Relaxed structures from a DFT study of Ti on Si's site at the Si core of the Lomer edge dislocation in SiC (F-43m)

They can include metastable forms and reference structures, such as a clean host or a free molecule. Learned potentials proposed many of the starting structures, and made any amorphous part.

The defect in the dipole's cell (C280Si279Ti), relaxed in r2SCAN:
560
Lattice="15.3561 -15.482 -1.5404 15.3562 15.482 1.5401 0 0 12.3218" pbc="T T T"
Si 15.305 -13.825 0.001
C 13.91 -12.655 0
C 16.956 -12.732 0.002
Si 15.744 -9.398 0
Si 18.822 -9.434 0.007
Si 12.736 -9.32 0
Si 9.728 -9.208 0
C 20.438 -8.353 -0.001
C 14.275 -8.264 0
C 17.308 -8.296 0.006
C 8.187 -8.195 0
C 11.269 -8.207 0
Si 6.649 -5.162 0
Si 9.726 -5.162 0
Si 12.734 -5.071 0
Si 15.731 -4.987 0
Si 18.821 -4.948 0
Si 21.968 -4.877 0
Si 25.124 -4.876 0.001
C 8.188 -4.178 0
C 5.178 -4.06 0
C 11.197 -4.058 0
C 14.163 -3.905 0
C 17.215 -3.86 0
C 20.34 -3.79 0
C 26.75 -3.789 0
C 23.545 -3.691 0
Si 7.037 -1.044 0
Si 9.338 -1.039 0
Si 4.168 -0.683 0
Si 12.198 -0.677 0
Si 1.118 -0.589 0
Si 15.25 -0.583 0
Si 18.355 -0.516 0
Si 28.729 -0.517 0
Si 21.55 -0.365 0
Si 25.535 -0.365 0
C 15.061 -14.911 1.541
Si 14.071 -11.566 1.54
Si 17.118 -11.635 1.54
C 18.755 -10.559 1.543
C 15.662 -10.49 1.54
C 12.676 -10.375 1.54
Si 8.188 -7.183 1.54
Si 11.272 -7.187 1.54
Si 14.286 -7.195 1.541
Si 17.322 -7.187 1.543
Si 20.437 -7.202 1.54
Si 23.552 -7.197 1.545
C 6.641 -6.177 1.54
C 9.734 -6.177 1.54
C 12.777 -6.118 1.541
C 15.785 -6.079 1.542
C 18.868 -6.074 1.541
C 21.991 -6.032 1.541
Si 8.188 -3.176 1.54
Si 5.25 -3.019 1.541
Si 11.124 -3.016 1.54
Si 14.04 -2.821 1.54
Si 17.096 -2.758 1.54
Si 20.256 -2.666 1.54
Si 26.831 -2.666 1.541
Si 23.544 -2.536 1.541
C 6.771 -2.051 1.541
C 9.603 -2.048 1.54
C 3.927 -1.762 1.541
C 12.445 -1.758 1.54
C 15.464 -1.67 1.54
C 18.559 -1.611 1.54
C 28.526 -1.613 1.541
C 21.771 -1.48 1.54
C 25.315 -1.48 1.541
Si 6.227 1.418 1.546
Si 10.145 1.437 1.54
Si 13.33 1.598 1.541
Si 16.419 1.661 1.54
Si 19.439 1.758 1.54
Si 27.644 1.756 1.54
Si 22.254 2.085 1.54
Si 24.831 2.084 1.54
C 8.197 2.416 1.538
C 11.601 2.655 1.54
C 14.765 2.757 1.54
C 17.816 2.829 1.54
C 20.701 3.048 1.54
C 26.384 3.047 1.54
C 23.542 3.322 1.54
Si 6.654 5.966 1.543
Si 9.765 5.952 1.541
Si 12.909 6.04 1.54
Si 15.986 6.085 1.54
Si 18.995 6.162 1.54
Si 22.002 6.274 1.54
C 11.307 7.133 1.541
C 14.421 7.178 1.541
C 17.456 7.217 1.54
C 20.461 7.274 1.54
Si 18.996 10.409 1.54
Si 12.912 10.534 1.541
Si 15.999 10.492 1.541
C 14.516 11.621 1.541
C 17.566 11.574 1.54
Si 3.025 1.578 1.55
C 4.727 2.583 1.613
C 8.207 7.133 1.551
Si 15.311 -13.823 3.08
C 13.915 -12.654 3.081
C 16.967 -12.727 3.081
Si 15.747 -9.397 3.081
Si 18.825 -9.44 3.082
Si 12.737 -9.32 3.08
Si 9.729 -9.208 3.081
C 20.431 -8.352 3.08
C 14.276 -8.265 3.081
C 17.312 -8.302 3.081
C 8.188 -8.196 3.081
C 11.27 -8.208 3.081
Si 6.649 -5.163 3.081
Si 9.726 -5.162 3.081
Si 12.734 -5.071 3.081
Si 15.73 -4.987 3.081
Si 18.821 -4.947 3.081
Si 21.966 -4.877 3.081
Si 25.124 -4.876 3.082
C 8.188 -4.178 3.081
C 5.178 -4.061 3.081
C 11.197 -4.058 3.081
C 14.163 -3.905 3.081
C 17.215 -3.859 3.081
C 20.339 -3.789 3.081
C 26.749 -3.789 3.082
C 23.544 -3.691 3.081
Si 7.04 -1.048 3.084
Si 9.338 -1.04 3.081
Si 4.17 -0.684 3.084
Si 12.198 -0.677 3.081
Si 1.117 -0.591 3.084
Si 15.25 -0.583 3.081
Si 18.355 -0.515 3.081
Si 28.729 -0.517 3.081
Si 21.55 -0.364 3.081
Si 25.536 -0.365 3.081
C 5.899 0.365 3.089
C 10.478 0.378 3.08
C 2.781 0.498 3.088
C 13.577 0.515 3.081
C 16.665 0.576 3.081
C 19.761 0.673 3.081
C 27.323 0.671 3.081
C 22.724 1.068 3.081
C 24.361 1.068 3.081
Si 8.189 3.579 3.08
Si 4.897 3.759 3.092
Si 11.47 3.762 3.08
Si 14.609 3.85 3.081
Si 17.658 3.917 3.081
Si 20.609 4.099 3.081
Si 26.477 4.099 3.08
Si 23.543 4.287 3.08
C 6.595 4.783 3.076
C 9.781 4.786 3.08
C 12.973 4.922 3.081
C 16.068 4.992 3.081
C 19.054 5.107 3.081
C 22.013 5.269 3.081
C 25.073 5.269 3.08
Si 11.3 8.281 3.082
Si 14.408 8.289 3.081
Si 17.445 8.285 3.081
Si 20.459 8.295 3.081
C 12.866 9.408 3.081
C 15.944 9.399 3.081
C 18.954 9.363 3.081
C 9.748 9.454 3.084
Si 14.633 12.721 3.081
Si 17.688 12.658 3.081
C 16.262 13.807 3.082
C 15.065 -14.908 4.621
Si 14.073 -11.565 4.621
Si 17.122 -11.633 4.621
C 18.759 -10.56 4.621
C 15.664 -10.49 4.621
C 12.677 -10.375 4.621
Si 8.188 -7.184 4.621
Si 11.273 -7.187 4.621
Si 14.287 -7.196 4.621
Si 17.324 -7.191 4.621
Si 20.435 -7.202 4.621
Si 23.544 -7.206 4.621
C 6.641 -6.177 4.621
C 9.735 -6.177 4.621
C 12.777 -6.118 4.621
C 15.786 -6.081 4.621
C 18.867 -6.074 4.621
C 21.988 -6.034 4.621
Si 8.189 -3.177 4.622
Si 5.25 -3.02 4.622
Si 11.125 -3.016 4.621
Si 14.04 -2.82 4.621
Si 17.096 -2.758 4.621
Si 20.256 -2.665 4.621
Si 26.832 -2.665 4.621
Si 23.544 -2.536 4.621
C 6.771 -2.054 4.623
C 9.604 -2.049 4.621
C 3.928 -1.764 4.623
C 12.445 -1.758 4.621
C 15.464 -1.67 4.621
C 18.559 -1.611 4.621
C 28.527 -1.613 4.621
C 21.771 -1.48 4.621
C 25.316 -1.48 4.621
Si 6.234 1.433 4.623
Si 10.141 1.436 4.621
Si 3.042 1.591 4.621
Si 13.328 1.598 4.621
Si 16.418 1.662 4.621
Si 19.439 1.758 4.621
Si 27.647 1.757 4.621
Si 22.254 2.085 4.621
Si 24.832 2.085 4.621
C 8.188 2.409 4.621
C 4.779 2.654 4.63
C 11.596 2.656 4.621
C 14.763 2.757 4.621
C 17.815 2.829 4.621
C 20.701 3.048 4.621
C 26.386 3.047 4.621
C 23.543 3.322 4.621
Si 6.622 5.947 4.62
Si 9.754 5.947 4.621
Si 12.904 6.04 4.621
Si 15.984 6.084 4.621
Si 18.994 6.162 4.621
Si 22.002 6.274 4.621
C 8.188 7.113 4.621
C 11.3 7.13 4.621
C 14.418 7.177 4.621
C 17.455 7.217 4.621
C 20.461 7.274 4.621
Si 18.996 10.408 4.621
Si 12.911 10.534 4.622
Si 15.999 10.492 4.621
C 14.515 11.62 4.621
C 17.566 11.573 4.621
Si 15.311 -13.823 6.161
C 13.915 -12.654 6.161
C 16.967 -12.727 6.161
Si 15.747 -9.397 6.161
Si 18.825 -9.44 6.159
Si 12.737 -9.32 6.161
Si 9.729 -9.208 6.161
C 20.431 -8.352 6.161
C 14.276 -8.265 6.161
C 17.312 -8.302 6.16
C 8.188 -8.196 6.161
C 11.27 -8.208 6.161
Si 6.65 -5.164 6.161
Si 9.727 -5.163 6.161
Si 12.735 -5.072 6.161
Si 15.73 -4.987 6.16
Si 18.821 -4.947 6.161
Si 21.966 -4.877 6.16
Si 25.124 -4.876 6.159
C 8.189 -4.179 6.161
C 5.178 -4.062 6.161
C 11.197 -4.059 6.161
C 14.163 -3.905 6.161
C 17.215 -3.859 6.161
C 20.339 -3.789 6.161
C 26.749 -3.789 6.16
C 23.544 -3.691 6.16
Si 7.037 -1.043 6.161
Si 9.337 -1.039 6.161
Si 4.175 -0.681 6.161
Si 12.198 -0.677 6.161
Si 1.121 -0.588 6.161
Si 15.25 -0.583 6.161
Si 18.355 -0.515 6.161
Si 28.731 -0.517 6.161
Si 21.55 -0.364 6.161
Si 25.536 -0.365 6.161
C 5.895 0.373 6.161
C 10.477 0.377 6.161
C 2.796 0.51 6.161
C 13.576 0.515 6.161
C 16.664 0.576 6.161
C 19.761 0.673 6.161
C 27.325 0.672 6.161
C 22.725 1.068 6.161
C 24.362 1.068 6.161
Si 8.188 3.578 6.161
Si 4.907 3.763 6.161
Si 11.468 3.762 6.161
Si 14.608 3.85 6.161
Si 17.658 3.917 6.161
Si 20.609 4.099 6.161
Si 26.478 4.099 6.161
Si 23.544 4.287 6.161
C 6.596 4.785 6.161
C 9.779 4.784 6.161
C 12.971 4.921 6.161
C 16.067 4.992 6.161
C 19.054 5.107 6.161
C 22.013 5.269 6.161
C 25.074 5.269 6.161
Si 11.296 8.279 6.161
Si 14.406 8.289 6.161
Si 17.444 8.285 6.161
Si 20.459 8.294 6.161
C 9.743 9.448 6.161
C 12.864 9.407 6.161
C 15.943 9.398 6.161
C 18.953 9.362 6.161
Si 14.633 12.721 6.162
Si 17.688 12.657 6.162
C 16.262 13.806 6.163
C 15.061 -14.911 7.7
Si 14.071 -11.566 7.702
Si 17.118 -11.635 7.702
C 18.755 -10.559 7.699
C 15.662 -10.49 7.701
C 12.676 -10.375 7.701
Si 8.188 -7.184 7.701
Si 11.272 -7.187 7.701
Si 14.286 -7.195 7.701
Si 17.322 -7.187 7.698
Si 20.437 -7.202 7.701
Si 23.552 -7.197 7.696
C 6.641 -6.177 7.701
C 9.735 -6.177 7.701
C 12.777 -6.118 7.701
C 15.785 -6.079 7.7
C 18.868 -6.074 7.701
C 21.991 -6.032 7.7
Si 8.189 -3.177 7.7
Si 5.25 -3.021 7.7
Si 11.125 -3.016 7.701
Si 14.04 -2.821 7.701
Si 17.096 -2.758 7.701
Si 20.256 -2.666 7.701
Si 26.831 -2.666 7.7
Si 23.544 -2.536 7.701
C 6.772 -2.054 7.699
C 9.604 -2.049 7.701
C 3.928 -1.764 7.699
C 12.445 -1.758 7.701
C 15.464 -1.67 7.701
C 18.559 -1.611 7.701
C 28.527 -1.613 7.701
C 21.771 -1.48 7.701
C 25.316 -1.48 7.701
Si 6.234 1.433 7.699
Si 10.141 1.436 7.702
Si 3.042 1.591 7.701
Si 13.328 1.598 7.701
Si 16.418 1.662 7.701
Si 19.439 1.758 7.701
Si 27.647 1.757 7.701
Si 22.254 2.085 7.701
Si 24.832 2.085 7.701
C 8.188 2.409 7.702
C 4.779 2.654 7.692
C 11.596 2.656 7.701
C 14.763 2.757 7.701
C 17.815 2.829 7.701
C 20.701 3.048 7.701
C 26.386 3.047 7.701
C 23.543 3.322 7.701
Si 6.622 5.947 7.702
Si 9.754 5.947 7.701
Si 12.904 6.04 7.701
Si 15.984 6.084 7.701
Si 18.994 6.162 7.701
Si 22.002 6.274 7.701
C 8.188 7.113 7.701
C 11.3 7.13 7.701
C 14.418 7.177 7.701
C 17.455 7.217 7.701
C 20.461 7.274 7.701
Si 18.996 10.407 7.701
Si 12.91 10.533 7.701
Si 15.999 10.491 7.701
C 14.515 11.619 7.701
C 17.566 11.572 7.701
Si 15.305 -13.825 9.24
C 13.91 -12.655 9.241
C 16.956 -12.732 9.239
Si 15.744 -9.398 9.242
Si 18.822 -9.434 9.235
Si 12.736 -9.32 9.242
Si 9.728 -9.208 9.242
C 20.438 -8.353 9.243
C 14.275 -8.264 9.241
C 17.308 -8.296 9.236
C 8.187 -8.195 9.242
C 11.27 -8.208 9.242
Si 6.649 -5.163 9.242
Si 9.726 -5.162 9.242
Si 12.734 -5.071 9.241
Si 15.731 -4.987 9.241
Si 18.821 -4.948 9.241
Si 21.968 -4.878 9.241
Si 25.124 -4.876 9.24
C 8.188 -4.178 9.242
C 5.178 -4.061 9.241
C 11.197 -4.058 9.242
C 14.163 -3.905 9.241
C 17.215 -3.86 9.241
C 20.34 -3.79 9.241
C 26.75 -3.789 9.241
C 23.545 -3.691 9.241
Si 7.04 -1.048 9.238
Si 9.338 -1.04 9.241
Si 4.17 -0.684 9.239
Si 12.198 -0.677 9.242
Si 1.117 -0.591 9.238
Si 15.25 -0.583 9.241
Si 18.355 -0.516 9.241
Si 28.729 -0.517 9.241
Si 21.55 -0.365 9.241
Si 25.536 -0.365 9.241
C 5.899 0.365 9.233
C 10.478 0.377 9.242
C 2.781 0.498 9.234
C 13.577 0.515 9.241
C 16.665 0.576 9.241
C 19.761 0.672 9.241
C 27.323 0.671 9.241
C 22.724 1.068 9.241
C 24.361 1.068 9.241
Si 8.189 3.579 9.242
Si 4.896 3.759 9.23
Si 11.47 3.762 9.242
Si 14.609 3.85 9.242
Si 17.658 3.917 9.241
Si 20.609 4.099 9.241
Si 26.477 4.099 9.242
Si 23.543 4.287 9.242
C 6.595 4.783 9.246
C 9.781 4.786 9.242
C 12.973 4.922 9.242
C 16.068 4.992 9.242
C 19.054 5.107 9.242
C 22.013 5.269 9.241
C 25.073 5.269 9.241
Si 11.3 8.281 9.24
Si 14.407 8.289 9.241
Si 17.444 8.285 9.242
Si 20.459 8.294 9.242
C 12.866 9.408 9.241
C 15.944 9.399 9.241
C 18.954 9.362 9.242
C 9.748 9.454 9.238
Si 14.633 12.72 9.24
Si 17.688 12.657 9.24
C 16.262 13.805 9.239
C 4.726 2.582 10.709
C 15.061 -14.91 10.782
Si 14.063 -11.567 10.782
Si 17.103 -11.64 10.782
C 15.648 -10.493 10.782
C 18.682 -10.52 10.782
C 12.671 -10.375 10.782
Si 8.188 -7.184 10.782
Si 11.272 -7.187 10.782
Si 14.286 -7.196 10.782
Si 17.324 -7.19 10.782
Si 20.438 -7.202 10.782
Si 23.553 -7.198 10.782
C 6.641 -6.177 10.782
C 9.734 -6.177 10.782
C 12.777 -6.118 10.782
C 15.786 -6.081 10.782
C 18.868 -6.074 10.782
C 21.991 -6.033 10.782
Si 8.188 -3.176 10.782
Si 5.25 -3.019 10.782
Si 11.125 -3.016 10.782
Si 14.04 -2.821 10.782
Si 17.096 -2.758 10.782
Si 20.256 -2.666 10.782
Si 26.831 -2.666 10.782
Si 23.544 -2.536 10.782
C 6.771 -2.051 10.781
C 9.603 -2.049 10.782
C 3.927 -1.762 10.781
C 12.445 -1.758 10.782
C 15.464 -1.67 10.782
C 18.559 -1.612 10.782
C 28.526 -1.613 10.781
C 21.771 -1.48 10.782
C 25.315 -1.48 10.782
Si 6.227 1.417 10.776
Si 10.145 1.437 10.782
Si 3.025 1.578 10.772
Si 13.33 1.598 10.782
Si 16.419 1.661 10.782
Si 19.439 1.758 10.782
Si 27.644 1.756 10.781
Si 22.254 2.085 10.782
Si 24.831 2.084 10.782
C 8.197 2.416 10.784
C 11.601 2.655 10.782
C 14.765 2.757 10.782
C 17.816 2.829 10.782
C 20.701 3.048 10.782
C 26.384 3.047 10.782
C 23.542 3.322 10.782
Si 6.654 5.966 10.779
Si 9.765 5.952 10.781
Si 12.909 6.04 10.782
Si 15.986 6.085 10.782
Si 18.995 6.162 10.782
Si 22.002 6.274 10.782
C 8.207 7.132 10.771
C 11.307 7.133 10.781
C 14.421 7.178 10.782
C 17.456 7.217 10.782
C 20.461 7.274 10.782
Si 18.996 10.408 10.782
Si 12.912 10.534 10.781
Si 15.999 10.492 10.782
C 14.516 11.62 10.781
C 17.566 11.574 10.781
C 5.891 0.369 12.322
C 10.479 0.377 12.322
C 2.785 0.505 12.322
C 13.578 0.515 12.322
C 16.665 0.576 12.322
C 19.761 0.672 12.322
C 27.323 0.671 12.322
C 22.724 1.068 12.322
C 24.361 1.068 12.322
Si 8.227 3.597 12.322
Ti 4.954 3.77 12.321
Si 11.485 3.764 12.322
Si 14.614 3.85 12.322
Si 17.66 3.917 12.322
Si 20.609 4.099 12.322
Si 26.474 4.099 12.322
Si 23.542 4.287 12.322
C 9.815 4.788 12.322
C 6.738 4.862 12.322
C 12.984 4.922 12.322
C 16.072 4.992 12.322
C 19.055 5.107 12.322
C 22.013 5.269 12.322
C 25.072 5.269 12.322
Si 11.301 8.281 12.322
Si 14.408 8.289 12.322
Si 17.445 8.285 12.322
Si 20.459 8.295 12.322
C 12.867 9.408 12.322
C 15.945 9.399 12.322
C 18.954 9.363 12.322
C 9.749 9.452 12.322
Si 14.633 12.721 12.322
Si 17.688 12.658 12.322
C 16.262 13.807 12.321
